LDA on r2SCAN+rVV10 geometries run on wurtzite GaN(0001) thin-film capacitor with its top and bottom Rh(111) electrodes shorted together, 8 cation layers thick, fcc Rh strained to match the film, abrupt interfaces, single domain (remark: not checked against measurements) finished: out-of-plane electric field in the film (negative when opposite to the polarization) = 0.9 MV/cm
HSE06-D3(BJ)//r2SCAN+rVV10 run on (100) facet of HfF₄, reaction Hf(PMe3)* + 4 F* → Hf vacancy + HfF4(PMe3)(g) at a top Hf atom (originally bonded to 6 F), simulation cell with a 1.52 nm² cross-section parallel to the surface (remark: not checked against measurements) finished: energy cost of releasing the etch product from the surface into the gas phase = 4.07 eV
r2SCAN+rVV10 run on amorphous HfO₂ with 6.7 OH per 100 Å² of surface, reaction O-H* + HfCp(NMe2)3 → O-Hf(C5H5)(NMe2)2* + HNMe2 (HfCp(NMe2)3 = (cyclopentadienyl)tris(dimethylamido)hafnium) at a full inhibitor layer of pyrrole (bound by pyrrole + OH* → C4H4N* + H2O; 3.3 per nm²), less one molecule per cell,, cell footprint 1.19 nm² (remark: an unconfirmed saddle; one patch of a glass that a learned potential made) finished: Bader partial charge on the reacting O atom in the transition-state structure = -1.33 e, Bader partial charge on the reacting H atom in the transition-state structure = 0.56 e, Bader partial charge on the reacting Hf atom in the transition-state structure = 2.42 e, Bader partial charge on the reacting N atom in the transition-state structure = -1.24 e
r²SCAN run on HfZrO₄ [Pc], Ga_{Hf}–V_{O} center, polar orthorhombic phase, Hf and Zr in alternate (001) planes, charge -1, on the O site with 2 Hf at 2.04 to 2.14 Å and 1 Zr at 2.17 Å, atom: Ga with 3 O at 2.00 to 2.28 Å, part of the defect finished: QTAIM atomic charge of Ga in the ground state = 0.84 e
r2SCAN+rVV10 run on hydroxylated α-cristobalite SiO₂(101) (single silanols, 4.9 OH/nm²), loss peak (mostly the O-H stretch of weakly hydrogen-bonded OH bonded to Si; the higher in wavenumber of 2 such) in the infrared difference spectrum (after less before, reacting groups only, field normal to the surface, 20 cm-1 line width) of the step Hf-O-H* + ZrCl4 → Hf-O-ZrCl3* + HCl (earlier: HfCl4 binds at O-H and loses Cl as HCl, then H2O replaces the grafted group's Cl with OH, releasing HCl (three times)), cell covering 1.6 square nanometres (remark: not checked against measurements; the product may have lower forms) finished: IR intensity loss per cell (equivalent single line of the same peak height) = 3.2 km/mol
ωB97M-V//ωB97X-D3(BJ) run on gas-phase ion-pair formation e⁻ + Zn(iPr)2 → Zn(iPr)⁻ + iPr⁺ + e⁻ (remark: not checked against measurements) finished: thermochemical threshold at 0 K = 8.96 eV
LAK on r2SCAN geometries run on amorphous In-Ga-Zn oxide (In:Ga:Zn = 1:1:4), Zn atom (bonded to 4 O at 1.94 to 2.06 Å), defect-free, quenched sample 2 (remark: such values missed their lab check; a learned potential made the glass) finished: QCC C_Q for Zn-67 = 12.9 MHz
binary-encounter-Bethe (BEB) theory on Hartree-Fock orbitals with an ωB97M-V threshold run on gaseous ScOBr, name: bromooxoscandium (remark: not checked against measurements; Hartree-Fock's electronic state may differ from DFT's) finished: ionization rate constant Kiz for Maxwellian electrons at Te = 2 eV = 3.3e-16 m³/s, ionization rate constant Kiz for Maxwellian electrons at Te = 3 eV = 2.7e-15 m³/s, ionization rate constant Kiz for Maxwellian electrons at Te = 5 eV = 1.6e-14 m³/s, ionization rate constant Kiz for Maxwellian electrons at Te = 10 eV = 7.5e-14 m³/s
HSE06 run on fluorine incorporated in place of oxygen in an amorphous In-Ga-O network (In-to-Ga ratio of 3 to 1), O site originally coordinated by Ga (1.93 Å) and three In (2.14, 2.16, 2.27 Å), EF at the CBM, referenced to ½F₂ and ½O₂ (remark: a learned potential made the glass; not checked against measurements; one site in one model) finished: charged-state formation energy (q = +1) = -0.83 eV, charged-state formation energy (q = -1) = 1.58 eV
HSE06 + one-dimensional multiphonon theory run on hexagonal GaN, As_{Ga} defect, spin-polarized, total moment 1 μB at charge state +1 and 0 μB at charge state 0 (remark: one charge is never the lowest (negative U); one vibration describes it poorly; near or past the s-wave limit, so it only shows fast capture; such values missed their lab check badly, and real capture can be far faster) finished: direct multiphonon electron capture cross-section at 300 K, charge state +1 = 8.4e-13 cm², direct multiphonon electron capture cross-section at 150 K, charge state +1 = 1.7e-12 cm², direct multiphonon electron capture cross-section at 450 K, charge state +1 = 5.4e-13 cm², electron capture coefficient Cn at 300 K by direct multiphonon capture, initial charge state +1 = 2.2e-05 cm³/s, activation energy of the electron capture cross-section near 300 K, charge state +1 = -0.03 eV
r²SCAN run on W₃NiB₃ [Cmcm], lattice parameters a < b < c finished: lattice constant a = 3.190 Å, b-axis length = 8.400 Å, c lattice constant = 10.729 Å
optB88-vdW//r2SCAN+rVV10 run on NH₂/NH-terminated amorphous Si₃N₄ (4.3 NH₂/nm², 4.3 NH/nm²), MoCl5 adsorbed, cell footprint 1.16 nm² (remark: not checked against measurements; includes a surface proton's move; one patch of a glass that a learned potential made; the slab has a lower form) finished: adsorption energy of the intact molecule, negative when bound = -2.47 eV
rev-vdW-DF2//r2SCAN+rVV10 run on clean rutile TiO₂(110) surface, reaction Ti* + Hacnac(g) → Ti(acnac)* + H* (on O) (acnac = 4-iminopent-2-en-2-olate) at a top Ti atom (originally bonded to 5 O), simulation cell with a 1.15 nm² cross-section parallel to the surface (remark: not checked against measurements; a state may be metastable; sensitive to the slab's thickness) finished: ligand uptake energy (negative = exothermic) = -1.52 eV
r2SCAN+rVV10 run on regular Al-Sn bond near the interface of amorphous Al2O3 on SnO(001), 0.7 Å into the SnO from interface 1, total charge 0, reaction: Al-Sn + H2 → Al-H + H-Sn (remark: one path at one site in one model; not checked against measurements) finished: apparent activation energy relative to the separated neutral site and gas-phase H₂ = 2.66 eV, final-state energy, EFS, with the bare neutral site and H₂ in the gas phase as the energy zero = 2.44 eV
rev-vdW-DF2 run on an adlayer of NH on Cu(111), 0.9 nm² cell (remark: at best metastable in rev-vdW-DF2; lies above a mixture of thinner and denser layers in rev-vdW-DF2; may be far too high, as forms that rebuild the surface were set aside) finished: φ (coverage 12.2 nm⁻²) = 3.17 eV, average net Bader charge on each adsorbate at 12.2 nm^-2 = -0.63 e
HSE06 run on wurtzite ZnO co-doped with Li (8.33% of cation sites) and Al (8.33% of cation sites), no applied stress, one SQS realization with cell contents Zn₄₀Li₄Al₄O₄₈ (remark: not checked against measurements) finished: a = 3.228 Å, c-axis lattice constant = 5.174 Å